Calculated properties

a mean-field microkinetic model on RPBE//rev-vdW-DF2 (worse than guessing on published processes) run on thermal ALD cycle WOF4 / purge / SiH4 / purge for W on W(110), doses: 10 Pa for 2 s then 100 Pa for 10 s, with 5 s purges (remark: this model missed its lab check; some by-products' volatility is assumed; saturation is unsure, as dense layers rebuild the surface; self-limited growth) finished: net W growth per cycle at 200 °C = 7.0 atoms/nm², net W growth per cycle at 300 °C = 8.2 atoms/nm², net W growth per cycle at 400 °C = 7.5 atoms/nm²